Calculated properties

## ZrPtSe₂Te₂ (P3̄m1), neutral Se-on-Te antisite (Se_Te), 24-atom supercell
hybrid DFT (HSE06) results
N(E) within ~0.4 eV of EF: 0.189 states/eV per atom

## Ta₄N₅ (I4/m), substitutional Fe impurity at the Ta site (Fe_Ta), substitution level 1/16
r2SCAN-L results
N(E) within ~0.4 eV of EF: 0.200 states/eV per atom
spin polarization near the Fermi level: -12.56 %
total magnetic moment per cell: 3.211 μB
largest on-site spin moment: 3.057 μB

## ScPtGe (Pnma), Au substituting for Pt, 1 in 8
r2SCAN+rVV10 results
N(E) within ~0.4 eV of EF: 0.361 states/eV per atom

## KLiZnO₂(100) (C2/m), d_slab = 9.3 Å
MACE-MPA-0 (machine-learned potential) results
surface energy per unit area: 0.52 J/m^2